FeInB₂O₆ [R-3, no. 148] by PBEsol+DMFT at 600 K with no U on the anions, paramagnetic, at long wavelengths → n(ω→0) from DMFT 1.89
LaAgZnAs₂ (lanthanum silver zinc arsenide) [P3m1, no. 156] by r2SCAN+rVV10 → D_calc 6.82 g/cm³, formation energy with respect to competing phases 29 meV per atom, cohesive energy of the solid 3.85 eV per atom